Relaxed structures from a DFT study of interstitial Ni at the Ga core of the 90° Shockley partial in GaP (F-43m)

They can include metastable forms and reference structures, such as a clean host or a free molecule. Learned potentials proposed many of the starting structures, and made any amorphous part.

The defect in the dipole's cell (Ga288NiP288), relaxed in r2SCAN:
577
Lattice="18.8726 -18.9398 0.0166 21.1277 18.9398 -0.0294 0 0 15.4207" pbc="T T T"
P 19.64 -16.173 0.012
Ga 21.847 -15.376 0.016
P 15.075 -13.01 0.011
P 21.753 -13.013 0.011
Ga 17.308 -12.217 0.012
Ga 23.952 -12.192 0.006
P 10.56 -9.857 0.02
P 17.278 -9.851 0.007
P 23.925 -9.841 0.004
Ga 19.51 -9.067 0.007
P 19.546 -6.703 0.003
P 26.161 -6.723 0.003
Ga 28.375 -5.964 0.022
Ga 8.248 -5.902 0.015
Ga 21.775 -5.914 0.002
P 8.15 -3.552 0.016
P 28.437 -3.595 0.016
P 34.829 -3.642 -0.007
P 21.898 -3.548 -0.003
Ga 3.65 -2.754 0.013
Ga 1.039 0.402 0.015
Ga 7.542 0.387 0.049
P 34.08 2.718 0.004
P 20.342 2.763 -0.006
P 13.863 2.949 -0.002
Ga 16.045 3.646 0.01
Ga 22.58 3.563 -0.008
Ga 36.307 3.568 -0.012
P 22.686 5.922 -0.002
P 29.434 5.866 0.034
P 16.099 5.982 0.009
Ga 11.683 6.722 -0.012
Ga 18.299 6.741 0
Ga 24.924 6.702 0.003
Ga 31.679 6.691 0
P 11.672 9.059 -0.003
P 18.307 9.091 0.004
P 24.953 9.066 -0.001
Ga 13.881 9.819 0.03
Ga 20.514 9.877 -0.004
Ga 27.186 9.855 0.01
P 20.466 12.236 -0.009
P 27.151 12.22 -0.006
Ga 16.048 12.95 -0.005
Ga 22.679 13.025 -0.012
P 22.562 15.384 -0.022
Ga 18.12 16.154 -0.021
P 3.282 -0.401 0.069
Ga 13.325 0.669 0.096
Ga 29.417 3.477 0.089
P 13.851 12.166 0.071
Ga 30.656 -2.893 0.224
P 31.258 -0.599 0.748
Ga 10.989 0.587 1.441
P 33.324 -0.596 1.642
P 11.782 -3.463 1.808
P 16.323 -16.166 1.935
Ga 18.542 -15.366 1.941
P 18.431 -13.008 1.937
P 25.048 -12.982 1.919
Ga 13.917 -12.25 1.94
Ga 20.65 -12.222 1.937
P 13.912 -9.865 1.932
P 20.616 -9.861 1.932
P 27.221 -9.856 1.925
Ga 16.157 -9.064 1.936
Ga 22.831 -9.071 1.934
Ga 29.441 -9.135 1.935
P 29.431 -6.801 1.939
P 16.197 -6.69 1.935
P 22.859 -6.712 1.929
P 9.448 -6.639 1.938
Ga 18.445 -5.91 1.931
Ga 25.076 -5.942 1.928
Ga 11.715 -5.84 1.881
P 25.168 -3.578 1.921
P 4.814 -3.531 1.95
P 18.572 -3.544 1.931
Ga 33.747 -2.918 1.934
Ga 27.38 -2.823 1.937
Ga 14.113 -2.676 1.886
Ga 20.82 -2.747 1.921
P 27.706 -0.462 1.867
P 21.145 -0.394 1.899
P 14.543 -0.335 1.887
Ga 16.776 0.409 1.913
Ga 23.409 0.406 1.855
Ga 37.747 0.415 1.894
P 4.078 2.766 1.923
P 17.056 2.768 1.929
P 23.703 2.759 1.909
P 10.539 2.867 1.894
Ga 32.839 3.438 1.932
Ga 25.98 3.524 1.918
Ga 6.253 3.609 1.892
Ga 19.268 3.559 1.928
Ga 12.725 3.67 1.902
P 32.795 5.841 1.919
P 19.369 5.922 1.928
P 26.057 5.897 1.924
P 12.768 6.001 1.933
Ga 8.374 6.745 1.889
Ga 14.984 6.722 1.935
Ga 21.586 6.718 1.927
P 21.616 9.082 1.926
P 28.335 9.064 1.938
Ga 17.191 9.85 1.933
Ga 23.841 9.874 1.926
P 17.148 12.203 1.933
P 23.808 12.24 1.92
Ga 19.345 13.006 1.92
Ga 26.036 13.044 1.924
P 19.229 15.365 1.907
Ga 21.421 16.172 1.904
P 21.096 18.532 1.906
Ga 9.44 -9.031 1.953
Ga 31.626 -6.053 2.042
Ga 7.048 -2.69 1.977
Ga 4.426 0.407 1.983
Ga 28.312 6.675 1.965
P 14.988 9.066 1.953
P 6.704 -0.334 2.103
P 30.491 2.656 2.067
P 31.584 -3.714 2.174
Ga 29.857 0.367 2.377
P 11.352 -0.371 3.566
Ga 26.599 0.385 3.746
Ga 34.294 0.39 3.716
P 12.819 -6.643 3.838
P 21.894 -3.555 3.848
Ga 24.119 -2.77 3.846
Ga 10.751 -2.668 3.771
P 24.394 -0.411 3.817
P 36.588 -0.411 3.76
Ga 1.06 0.407 3.842
Ga 20.067 0.407 3.846
P 34.051 2.74 3.838
P 13.754 2.781 3.821
P 20.357 2.763 3.849
P 7.283 2.898 3.85
Ga 15.964 3.554 3.85
Ga 22.597 3.559 3.842
Ga 36.301 3.555 3.826
Ga 9.472 3.693 3.821
P 22.701 5.926 3.849
P 9.466 6.023 3.823
Ga 24.94 6.715 3.85
P 24.979 9.09 3.849
P 20.454 12.219 3.848
P 27.218 12.291 3.846
Ga 22.667 13.012 3.844
P 22.545 15.372 3.834
Ga 18.119 16.173 3.826
P 19.651 -16.171 3.866
Ga 21.859 -15.375 3.87
P 15.072 -13.022 3.862
P 21.749 -13.019 3.865
Ga 17.307 -12.225 3.863
Ga 23.955 -12.231 3.861
P 10.562 -9.867 3.874
P 17.281 -9.86 3.859
P 23.911 -9.877 3.86
Ga 19.512 -9.074 3.859
Ga 26.119 -9.113 3.858
Ga 12.798 -9.032 3.857
P 26.118 -6.772 3.859
P 19.55 -6.71 3.855
Ga 28.336 -6.089 3.866
Ga 15.081 -5.862 3.855
Ga 21.775 -5.917 3.855
Ga 8.336 -5.774 3.87
P 28.328 -3.767 3.852
P 34.836 -3.617 3.878
P 15.176 -3.487 3.855
P 8.352 -3.36 3.872
Ga 3.626 -2.763 3.865
Ga 17.469 -2.731 3.854
P 3.283 -0.405 3.866
P 17.801 -0.381 3.874
Ga 13.554 0.411 3.869
P 27.077 2.715 3.871
P 16.052 5.913 3.861
P 29.429 5.859 3.919
Ga 18.263 6.699 3.854
Ga 31.681 6.678 3.856
Ga 11.677 6.752 3.857
P 11.668 9.087 3.862
P 18.287 9.057 3.856
Ga 13.887 9.808 3.888
Ga 20.496 9.858 3.853
Ga 27.219 9.902 3.858
P 13.868 12.144 3.928
Ga 16.047 12.965 3.866
Ga 29.402 3.47 3.985
Ga 30.443 -2.92 4.103
Ga 7.723 0.588 4.083
P 29.876 -0.612 4.646
Ga 9.937 0.58 5.157
P 27.8 -0.605 5.513
P 33.416 -0.463 5.691
Ga 37.72 0.404 5.7
P 10.525 2.821 5.705
P 21.105 18.542 5.733
P 16.302 -16.174 5.786
Ga 18.53 -15.377 5.792
P 18.423 -13.016 5.793
P 25.042 -12.979 5.806
Ga 13.952 -12.215 5.791
Ga 20.645 -12.23 5.795
P 20.609 -9.868 5.791
P 27.221 -9.856 5.791
P 13.932 -9.845 5.779
Ga 16.171 -9.053 5.783
Ga 22.824 -9.08 5.787
Ga 29.437 -9.118 5.809
Ga 9.442 -9.03 5.8
P 29.429 -6.78 5.814
P 16.207 -6.686 5.773
P 22.847 -6.724 5.786
P 9.45 -6.635 5.796
Ga 25.064 -5.968 5.79
Ga 18.453 -5.908 5.779
Ga 11.71 -5.822 5.78
P 4.797 -3.553 5.784
P 25.134 -3.613 5.784
P 18.58 -3.547 5.771
P 11.764 -3.43 5.78
Ga 27.341 -2.914 5.763
Ga 20.826 -2.75 5.775
Ga 33.728 -2.829 5.79
Ga 7.016 -2.695 5.782
Ga 14.089 -2.675 5.812
P 6.478 -0.378 5.844
P 21.145 -0.397 5.77
Ga 4.288 0.4 5.817
Ga 16.699 0.408 5.818
Ga 23.379 0.417 5.759
P 4.064 2.769 5.789
P 17.034 2.762 5.781
P 23.687 2.768 5.777
Ga 32.921 3.545 5.805
Ga 6.242 3.613 5.798
Ga 12.727 3.582 5.756
Ga 19.259 3.55 5.773
Ga 25.949 3.552 5.773
P 12.756 5.937 5.769
P 19.362 5.915 5.78
P 26.048 5.917 5.784
P 32.845 5.911 5.782
Ga 8.373 6.742 5.766
Ga 14.967 6.696 5.791
Ga 21.584 6.709 5.775
Ga 28.3 6.701 5.82
P 14.98 9.045 5.811
P 21.613 9.073 5.778
P 28.332 9.083 5.793
Ga 17.186 9.831 5.784
Ga 23.839 9.863 5.776
P 17.152 12.184 5.783
P 23.802 12.227 5.769
Ga 19.343 13.008 5.773
Ga 26.029 13.028 5.768
P 19.227 15.372 5.758
Ga 21.421 16.178 5.759
Ga 31.634 -6.043 5.868
P 14.412 -0.324 5.914
P 30.686 2.705 5.927
P 31.601 -3.701 5.951
Ga 31.28 0.41 6.231
P 9.78 -0.388 7.347
Ga 10.4 -2.677 7.616
P 24.545 -0.407 7.626
Ga 26.849 0.389 7.581
Ga 34.529 0.376 7.572
P 19.641 -16.173 7.723
Ga 21.848 -15.376 7.729
P 15.076 -13.011 7.722
P 21.753 -13.013 7.724
Ga 17.308 -12.216 7.722
Ga 23.952 -12.191 7.722
P 10.561 -9.857 7.73
P 17.278 -9.85 7.716
P 23.924 -9.841 7.719
Ga 12.806 -9.053 7.708
Ga 19.51 -9.067 7.717
Ga 26.144 -9.083 7.724
P 12.847 -6.678 7.684
P 19.545 -6.702 7.713
P 26.161 -6.725 7.722
Ga 28.374 -5.963 7.735
Ga 8.264 -5.88 7.725
Ga 15.103 -5.895 7.706
Ga 21.774 -5.914 7.713
P 28.436 -3.595 7.727
P 34.828 -3.645 7.703
P 8.171 -3.52 7.72
P 15.229 -3.534 7.7
P 21.897 -3.548 7.707
Ga 3.65 -2.755 7.722
Ga 17.499 -2.751 7.704
Ga 24.127 -2.755 7.703
P 17.842 -0.402 7.7
P 36.731 -0.42 7.659
Ga 1.039 0.401 7.722
Ga 7.586 0.394 7.747
Ga 20.07 0.407 7.688
P 27.114 2.735 7.676
P 34.08 2.718 7.714
P 7.338 2.777 7.703
P 20.345 2.762 7.703
P 13.826 2.893 7.701
Ga 9.503 3.62 7.652
Ga 16.017 3.614 7.709
Ga 22.583 3.564 7.702
Ga 36.307 3.567 7.699
P 22.689 5.924 7.707
P 29.434 5.866 7.744
P 9.47 5.961 7.68
P 16.08 5.955 7.718
Ga 11.678 6.711 7.696
Ga 18.285 6.725 7.709
Ga 24.927 6.706 7.712
Ga 31.68 6.691 7.71
P 11.67 9.05 7.705
P 18.299 9.078 7.714
P 24.958 9.072 7.709
Ga 13.878 9.813 7.74
Ga 20.507 9.87 7.705
Ga 27.193 9.866 7.72
P 20.463 12.231 7.701
P 27.163 12.234 7.703
Ga 16.046 12.946 7.705
Ga 22.677 13.022 7.698
P 22.561 15.382 7.688
Ga 18.118 16.152 7.689
P 3.283 -0.401 7.768
Ga 29.417 3.478 7.799
P 13.849 12.16 7.781
Ga 30.655 -2.893 7.935
Ga 13.41 0.592 7.9
P 31.257 -0.599 8.459
Ga 11.185 0.565 8.934
P 33.323 -0.597 9.352
P 11.775 -3.446 9.491
P 10.578 2.796 9.544
P 16.323 -16.167 9.646
P 18.43 -13.008 9.648
P 25.051 -12.985 9.636
Ga 20.649 -12.222 9.649
P 13.912 -9.865 9.643
P 20.615 -9.861 9.643
P 27.228 -9.888 9.645
Ga 16.157 -9.064 9.646
Ga 22.83 -9.07 9.647
Ga 29.44 -9.141 9.644
P 29.429 -6.806 9.648
P 16.197 -6.692 9.647
P 22.857 -6.711 9.641
P 9.45 -6.633 9.647
Ga 18.445 -5.91 9.642
Ga 25.074 -5.94 9.642
Ga 11.714 -5.826 9.577
P 25.166 -3.576 9.633
P 18.573 -3.545 9.644
Ga 33.746 -2.92 9.643
Ga 27.378 -2.822 9.648
Ga 14.123 -2.687 9.606
Ga 20.821 -2.746 9.632
P 27.704 -0.461 9.577
P 21.154 -0.393 9.608
Ga 16.836 0.403 9.648
Ga 23.415 0.407 9.563
Ga 37.746 0.414 9.602
P 4.078 2.765 9.638
P 17.055 2.766 9.634
P 23.704 2.761 9.619
Ga 32.838 3.438 9.642
Ga 25.982 3.525 9.628
Ga 6.252 3.61 9.613
Ga 19.267 3.56 9.634
Ga 12.731 3.669 9.613
P 32.795 5.841 9.63
P 19.368 5.922 9.636
P 26.059 5.899 9.634
P 12.77 5.997 9.639
Ga 8.393 6.703 9.625
Ga 14.985 6.718 9.647
Ga 21.586 6.719 9.636
P 21.616 9.082 9.635
P 28.336 9.067 9.648
Ga 17.189 9.847 9.643
Ga 23.841 9.874 9.635
P 17.147 12.201 9.642
P 23.808 12.239 9.629
Ga 19.344 13.004 9.63
Ga 26.037 13.043 9.633
P 19.228 15.364 9.617
Ga 21.42 16.171 9.613
P 21.096 18.531 9.613
Ga 18.541 -15.366 9.651
Ga 13.917 -12.25 9.65
Ga 9.441 -9.027 9.662
P 4.815 -3.533 9.658
Ga 7.05 -2.698 9.686
P 14.635 -0.368 9.665
Ga 4.421 0.406 9.679
Ga 28.313 6.677 9.675
P 14.987 9.061 9.662
Ga 31.625 -6.056 9.751
P 6.698 -0.344 9.776
P 30.491 2.656 9.777
P 31.583 -3.717 9.883
Ga 29.856 0.368 10.087
P 11.34 -0.386 11.135
Ga 34.295 0.39 11.426
P 12.815 -6.634 11.542
Ga 10.761 -2.665 11.473
P 24.394 -0.408 11.529
P 36.589 -0.411 11.47
Ga 1.059 0.406 11.548
Ga 26.6 0.386 11.457
P 34.05 2.74 11.548
P 13.762 2.786 11.53
Ga 9.544 3.543 11.541
Ga 36.3 3.555 11.536
P 9.497 5.918 11.544
P 22.545 15.372 11.543
Ga 18.119 16.173 11.536
P 19.649 -16.172 11.576
Ga 21.857 -15.376 11.583
P 15.07 -13.021 11.573
P 21.749 -13.019 11.576
Ga 17.305 -12.225 11.573
Ga 23.955 -12.233 11.575
P 10.561 -9.865 11.583
P 17.279 -9.86 11.57
P 23.912 -9.879 11.571
Ga 19.51 -9.073 11.57
Ga 26.123 -9.121 11.567
Ga 12.796 -9.024 11.564
P 26.119 -6.779 11.568
P 19.548 -6.71 11.566
Ga 28.336 -6.091 11.575
Ga 15.08 -5.867 11.57
Ga 21.773 -5.916 11.566
Ga 8.335 -5.774 11.582
P 28.328 -3.769 11.562
P 21.893 -3.554 11.559
P 34.835 -3.617 11.587
P 15.178 -3.496 11.576
P 8.354 -3.361 11.581
Ga 3.626 -2.766 11.575
Ga 24.118 -2.766 11.556
Ga 17.471 -2.732 11.568
P 3.281 -0.407 11.567
P 17.844 -0.385 11.602
Ga 13.524 0.41 11.577
Ga 20.094 0.408 11.564
P 27.077 2.716 11.581
P 20.359 2.765 11.558
P 7.298 2.89 11.565
Ga 15.969 3.553 11.558
Ga 22.597 3.561 11.551
P 16.058 5.916 11.571
P 22.702 5.927 11.557
P 29.429 5.86 11.629
Ga 11.678 6.745 11.565
Ga 18.267 6.7 11.563
Ga 24.941 6.716 11.56
Ga 31.681 6.679 11.566
P 11.665 9.08 11.568
P 18.29 9.059 11.566
P 24.979 9.091 11.559
Ga 13.886 9.805 11.597
Ga 20.498 9.859 11.562
Ga 27.219 9.902 11.568
P 13.867 12.142 11.636
P 20.455 12.22 11.557
P 27.217 12.29 11.556
Ga 16.046 12.964 11.576
Ga 22.668 13.012 11.553
Ga 29.402 3.471 11.695
Ga 30.442 -2.922 11.813
Ga 7.627 0.572 11.77
P 29.876 -0.613 12.356
Ga 9.847 0.443 12.7
P 27.801 -0.605 13.223
P 33.417 -0.463 13.401
Ga 37.723 0.404 13.41
P 21.109 18.544 13.443
P 16.301 -16.174 13.496
Ga 18.529 -15.377 13.502
P 18.422 -13.016 13.503
P 25.048 -12.986 13.514
Ga 13.95 -12.212 13.5
Ga 20.643 -12.23 13.504
P 20.608 -9.868 13.5
P 27.228 -9.877 13.491
P 13.929 -9.84 13.488
Ga 16.169 -9.054 13.495
Ga 22.823 -9.079 13.495
Ga 29.438 -9.122 13.517
Ga 9.441 -9.03 13.509
P 29.43 -6.783 13.523
P 16.207 -6.689 13.487
P 22.847 -6.723 13.495
P 9.448 -6.638 13.507
Ga 25.063 -5.966 13.495
Ga 18.452 -5.909 13.492
Ga 11.708 -5.815 13.487
P 4.795 -3.556 13.494
P 25.134 -3.611 13.492
P 18.581 -3.548 13.485
P 11.753 -3.425 13.499
Ga 27.341 -2.914 13.472
Ga 33.728 -2.829 13.5
Ga 7.019 -2.707 13.495
Ga 14.079 -2.666 13.525
Ga 20.827 -2.75 13.488
P 21.154 -0.397 13.493
Ga 4.264 0.397 13.528
Ga 16.703 0.413 13.517
Ga 23.385 0.418 13.475
P 4.066 2.767 13.498
P 10.658 2.788 13.495
P 17.036 2.769 13.495
P 23.686 2.769 13.488
Ga 32.921 3.546 13.515
Ga 6.25 3.606 13.512
Ga 19.26 3.553 13.482
Ga 25.949 3.552 13.484
Ga 12.793 3.665 13.466
P 19.366 5.918 13.49
P 26.047 5.917 13.495
P 32.844 5.912 13.491
P 12.79 5.999 13.479
Ga 8.389 6.713 13.46
Ga 14.996 6.731 13.502
Ga 21.586 6.71 13.485
Ga 28.299 6.7 13.53
P 14.995 9.072 13.521
P 21.614 9.074 13.488
P 28.331 9.081 13.503
Ga 17.199 9.847 13.494
Ga 23.839 9.862 13.486
P 17.159 12.196 13.493
P 23.8 12.226 13.479
Ga 19.349 13.016 13.483
Ga 26.026 13.025 13.478
P 19.23 15.378 13.468
Ga 21.425 16.181 13.469
Ga 31.634 -6.045 13.577
P 6.448 -0.392 13.561
P 14.419 -0.317 13.602
P 30.686 2.705 13.637
P 31.602 -3.702 13.66
Ga 31.281 0.41 13.941
Ni 11.152 0.897 14.529
P 9.691 -0.521 15.184
P 24.547 -0.408 15.34
Ga 26.851 0.389 15.293
Ga 34.531 0.376 15.282
Ga 26.143 -9.08 15.416
Ga 12.804 -9.05 15.419
P 12.842 -6.674 15.395
Ga 15.099 -5.892 15.417
P 15.224 -3.53 15.409
Ga 24.128 -2.756 15.413
Ga 10.39 -2.745 15.379
Ga 17.495 -2.748 15.414
P 17.827 -0.399 15.41
P 36.734 -0.418 15.369
Ga 20.061 0.408 15.402
P 27.114 2.735 15.386
P 7.356 2.771 15.408
Ga 9.524 3.626 15.362
P 9.473 5.971 15.392
